Within r2SCAN, GeO2 (Pccn) (+4.5% biaxial strain in the (001) plane, other dimensions held) is found to have a computed bandgap of 3.2 eV. Experiment gives unstrained GeO2 (rutile, P42/mnm) a band gap of 4.68 eV.
Within PBE+D3(BJ), rhombohedral LaZrBr$_{2}$ (R3m, No. 160) (+1% biaxial strain in the (0001) plane, other dimensions held) is found to have a computed bandgap of 0.0 eV.
Within PBE+D2, α-quartz SiO$_{2}$ (P3$_{2}$21, No. 154) is found to have a computed bandgap of 5.8 eV. As measured, SiO2 (P3221) has a band gap of 9.0 eV (quartz, approximate).
Sr2Hf2O5Te (I422) (at 4 GPa) was studied in HSE06@PBE, where its computed bandgap equals 2.9 eV.
hexagonal ScGaO$_{3}$ (P6$_{3}$/mmc, No. 194) was studied in TASK, where its computed bandgap equals 4.1 eV.
rhombohedral ordered Sc$_{0.5}$Ga$_{0.5}$N (R$\bar{3}$m, No. 166) was studied in LDA, where its computed bandgap equals 1.3 eV.
trigonal HfZrNbN$_{3}$ (P3m1, No. 156) (+0.8% biaxial strain in the (0001) plane) was studied in PBEsol, where its computed bandgap equals 0.0 eV.
Within PBEsol, orthorhombic TiTaSiGe (Pmm2, No. 25) (-1.6% biaxial strain in the (010) plane) is found to have a computed bandgap of 0.0 eV.